Crystal	Symmetry	System	Method	Net spin moment of the cell [μB]	Largest spin moment on one atom [μB]
CaNi4O8	R-3m	Se substituting for O (site 1 of 2), 1 in 16	DFT (r2SCAN)	3.919	1.688